First-principles data

crystal & case & theory & remark & ¹⁷O quadrupolar coupling constant C_Q [MHz] \\
\hline
low-density a-InGaZnO₄ model with ρ = 5.24 g·cm⁻³ & O atom (bonded to 2 In and 2 Zn; 2.54 Å from the defect) at an O vacancy (charge +2; the missing O was bonded to 1 In, 1 Ga and 1 Zn; nearest metals In at 2.2 Å, Zn at 2.7 Å, Ga at 2.8 Å, Zn at 3.0 Å and Zn at 3.2 Å) & HSE06 on r2SCAN geometries & such values missed their lab check; a learned potential made the glass & -3.01 \\